DFT results

crystal; space group; theory; remark; result
monoclinic YCuAl; C2/m, monoclinic; MACE-MPA-0 (machine-learned potential); -; atomic volume 19.5 Å3/atom
tetragonal Ti2HfVGe2; P-4m2, tetragonal; HSE06; -; enthalpy of formation -0.53 eV atom⁻¹
orthorhombic Ga3BP3As; Amm2, orthorhombic; r2SCAN; -; enthalpy of formation -0.34 eV atom⁻¹
cubic NbCo3S4; P-43m, cubic; PBEsol; "not the ground state; doubtful: the run may have ended in a false, metastable or unconverged electronic or spin state; without LO-TO splitting"; highest Γ-point phonon frequency 426 cm^-1